First-principles data

Crystal	Case	Theory	Remark	Result
hydroxylated α-cristobalite SiO2(101) (4.9 OH/nm², single silanols)	etch step (*O)3Si(CF3) + H2O(g) → (*O)2Si(CF3)(OH) + *OH (H2O breaking the Si-O back bond), 1.63 nm² cell	HSE06-D3(BJ)//r2SCAN+rVV10 with a ωB97M-V cluster correction	r2SCAN+rVV10 missed its lab check on barriers; a higher saddle may lie on the way	ΔE‡ relative to the adsorbed reactants 1.55 eV; E(TS) − E(separated reactants) 1.02 eV; reverse barrier 0.99 eV
Si(110) surface with its remaining dangling bonds terminated by H	reaction SiH3* → SiH* + H2(g) (elimination from an adsorbed fragment; the group's H leaves with one of its own H atoms) at two bonded surface atoms (Si-SiH3 and Si-H), 1.25 nm² cell	r2SCAN+rVV10	not checked against measurements; the saddle covers only part of the step	activation barrier 2.08 eV; overall energy barrier including desorption (largest rise from any state to a later one) 2.18 eV
a-Al2O3 with a surface OH coverage of 7.2 per nm²	reaction O-H* + BuCCH → O-(BuCCH·H)* (BuCCH = 1-hexyne), 1.11 nm² cell	rev-vdW-DF2//r2SCAN+rVV10	r2SCAN+rVV10 missed its lab check on barriers; includes a surface proton's move; one patch of a glass that a learned potential made; other bonds change too; the slab has a lower form	transition-state energy relative to the adsorbed state 1.33 eV
TiN(111), with a full layer of NH in the places of the next N	reaction N-H* + MoO2Cl2 → N-MoO2Cl* + HCl (first ligand exchange), 0.93 nm² cell	rev-vdW-DF2//r2SCAN+rVV10	r2SCAN+rVV10 missed its lab check on barriers; a lower path may exist; other bonds change too; the path was followed in a higher electronic state	forward reaction barrier from the adsorbed state 1.04 eV; apparent activation energy (TS relative to the separated reactants) 0.14 eV; energy barrier of the reverse surface reaction, from adsorbed products 1.24 eV; overall energy barrier including desorption (largest rise from any state to a later one) 1.04 eV